Simulation summary

Crystal; Space group; System; Functional; Result
Pt2Al3; P-3m1, #164; neutral Al monovacancy (11-fold site), 45-atom supercell at -0.8% equibiaxial strain parallel to (0001), Al-rich growth conditions; PET-MAD-S 1.6 (machine-learned potential); formation energy 2.61 eV
WTe2; -; sheet; DFT-HSE06; ionization potential 5.03 eV